Crystal	Space group	System	Functional	Remark	Result
2×1-reconstructed (100) face of germanium with each row consisting of identically oriented SH–Ge–Ge–H dimers	-	band of the torsion of SH bonded to Ge (one mode per cell) at the reacting site after the step S-H* + Hf(NMe2)4 → S-Hf(NMe2)3* + HNMe2, slab model with a cell area of 1.3 nm²	r²SCAN+rVV10	not checked against measurements; the product may have lower forms	IR intensity per cell with the field normal to the surface 2.6 km/mol
bare Ta(110)	-	ordered monolayer of the phosphonic acid C2H7O3P (R-PO(OH)2 → RPO3H* + ½ H2, R = ethyl), 5.21 molecules per nm², 2 per cell	rev-vdW-DF2	this kind of calculation missed its lab check; such changes were mostly too negative	overlayer-induced change in work function ΔW -2.82 eV
the gas-phase ligand exchange Pt(CH3)2(cod) + Al(N(CH3)2)3 → Pt(N(CH3)2)(CH3)(cod) + Al(N(CH3)2)2(CH3)	-	cod: 1,5-cyclooctadiene	ωB97M-V//ωB97X-D3(BJ)	not checked against measurements	ΔH$_{rxn}$ at 298 K 82.6 kJ/mol; free enthalpy of reaction Δ$_r$G at 100 °C and 1 bar 80.1 kJ/mol; free enthalpy of reaction Δ$_r$G at 200 °C and 1 bar 79.6 kJ/mol; free enthalpy of reaction Δ$_r$G at 300 °C and 1 bar 79.1 kJ/mol; free enthalpy of reaction Δ$_r$G at 400 °C and 1 bar 78.6 kJ/mol
SiO$_2$(101) (α-cristobalite, 4.9 single silanols/nm²)	-	band of the symmetric Si-C stretch of CH3 bonded to Si (mixed with the symmetric Si-O stretch of O bonded to two Si; one mode per cell) at the reacting site before the step O-SiMe3* + SiH2Cl2 → O-SiH2Cl* + SiMe3Cl (earlier: SiMe3(NMe2) binds at O-H and loses NMe2 as HNMe2), slab model with a cell area of 1.6 nm²	r²SCAN+rVV10	such values missed their lab check in r2SCAN+rVV10; less sure, as it couples to atoms that were held	harm. freq. 600 cm⁻¹; ν̃_harm with H replaced by ²H 545 cm⁻¹
zinc-blende SiGe	F-43m	B on Si's site next to Sb on Si's site, an ordered alloy, charge 0, atom: B with 4 Ge at 2.12 to 2.14 Å, part of the defect	HSE06 ΔSCF on r²SCAN geometries	such values missed their lab check, which had only other elements; one k-point can split like atoms by about 0.3 eV	B 1s XPS chemical shift vs. B on the Ge site (q = -1) 0.70 eV
wurtzite AlN	P63mc	C on N's site next to interstitial H, charge +4, C1 symmetry, local vibrational mode: the 3rd highest of 4, a bend or wag of H across its bond to C	r2SCAN meta-GGA	the structure may be metastable in r2SCAN	harm. freq. 1149 cm⁻¹; harmonic frequency with ¹³C substituted for ¹²C at the defect C atom 1145 cm⁻¹; harmonic wavenumber after ¹⁴N → ¹⁵N isotope substitution at an N site 1.64 Å from the defect C atom 1147 cm⁻¹
non-crystalline In-Ga oxide of metal composition In:Ga = 3:1	-	O atom (bonded to 3 In and 1 Ga at 1.95 to 2.45 Å), pristine, quenched model 7	HSE06 on r²SCAN geometries	such values missed their lab check; a learned potential made the glass	nuclear quadrupole coupling constant C_Q of ¹⁷O -2.00 MHz
4H-SiC	-	La substituting for Si ($\mathrm{La_{Si}}$), 4H polytype, quasi-cubic Si site, q = 0, spin moment 1 μ$_B$, isotropic average	r²SCAN + T-matrix and Boltzmann transport	this method missed its lab check; leaves out scattering by the defect's spin or reorientation; rough, as it's largely extrapolated to long waves	300 K lattice thermal conductivity at a defect density of 1E21 cm-3 31.9 W/(m·K)
non-crystalline In-Zn oxide of metal composition In:Zn = 2:1	-	O atom (bonded to 4 In; 2.99 Å from the defect) at an O vacancy holding one H (charge +1; as H on metal; the missing O was bonded to 4 In and 1 Zn; nearest metals Zn at 2.1 Å, In at 2.3 Å, In at 2.3 Å, In at 2.5 Å and In at 2.7 Å)	LAK on r²SCAN geometries	such values missed their lab check; a learned potential made the glass	nuclear quadrupole coupling constant C_Q of ¹⁷O 2.35 MHz
hexagonal Ti$_3$SiC$_2$	P6$_3$/mmc, No. 194	Nb diffusion via vacancies, substitutional on the Si site, paired with V_Si	RPBE on r²SCAN geometries	not checked against measurements	E$_b$(solute–vacancy), with E$_b$ > 0 for attraction -0.03 eV
freestanding GaS monolayer with one S atom replaced by CH	-	-	HSE06 hybrid DFT	such sites, shapes and spins missed their lab check	total magnetic moment (spin only) in charge state +1 0.0 μ_B; total magnetic moment (spin only) in charge state 0 1 μ_B; total magnetic moment (spin only) in charge state -1 0.0 μ_B
tetragonal TiTaN$_2$	I4$_1$/amd, No. 141	Au substituting for Ta ($\mathrm{Au_{Ta}}$), chemically ordered alloy	r2SCAN meta-GGA	-	Bader charge on Au 0.28 e; Au magnetic moment 0 μ_B; trace of the relaxation volume tensor 8.0 Å^3; nearest Au–N separation 2.09 angstrom